Compound, Space group, System, Theory, Remark, Highest optical phonon frequency at Γ [1/cm]
MoSi2-type Au₂Al, -, +2% biaxial strain in the (110) plane, GGA-PBEsol, without LO-TO splitting, 233
HfBi2, P4/nmm, -, GGA-PBEsol, without LO-TO splitting, 155
SrPdZn₄, P6̄m2, -, r²SCAN, without LO-TO splitting, 203
PbBiVO₅, P1̄, -, r²SCAN, without LO-TO splitting, 868